## cubic copper (#225), Ni-C pair (Ni on Cu's site and interstitial C), cell with 108 lattice sites, defect–defect distance 1.78 Å, 4 bridging host atoms, C 5-fold coordinated to Cu
DFT-r2SCAN results
remark: not checked against measurements
binding energy (positive for attraction): 0.527 eV

## Mo (Im-3m), Mn-Mn pair (Mn on Mo's site), 108-site supercell
DFT-r2SCAN results
remark: this method missed its lab check on indium's pairs in Cu and Ag; the functionals find different magnetic states; this functional magnetizes the host in some of these cells, perhaps spuriously
maximum binding energy among the configurations examined (attraction positive): 0.053 eV

## hexagonal elemental ruthenium (#194), Mn-O pair (Mn on Ru's site and interstitial O), cell with 96 lattice sites, defect–defect distance 2.81 Å, 3 bridging host atoms, O 4-fold coordinated to Ru
DFT-r2SCAN results
remark: not checked against measurements; the functionals find different magnetic states; may not be converged with the k-mesh
binding energy (positive for attraction): -0.003 eV